## TiS2 in C2/m
r2SCAN results
mean distance d<sub>avg</sub> of the 6 nearest atoms from the Ti site: 2.421 angstrom